Computed values

amorphous SiO2 with a methylated surface, used as a model of SiOCH, having 2.8 Si-CH3 and 1.4 OH per square nanometer, reaction [C4H10O3P]* + Ru(chd)(CO)3 → [C4H10O3P]Ru(chd)(CO)2* + CO (Ru(chd)(CO)3 = tricarbonyl(1,3-cyclohexadiene)ruthenium) at a full inhibitor layer of butylphosphonic acid (bound by BuPO3H2 + OH* → PC4H10O3* + H2O; 0.7 per nm²), 1.45 nm² cell; rev-vdW-DF2//r²SCAN+rVV10 (remark: not checked against measurements; one patch of a glass that a learned potential made; the slab may have a lower form); reaction energy with the products still adsorbed, referenced to the separated reactants: 0.90 eV; overall reaction energy, separated reactants to separated products: 1.07 eV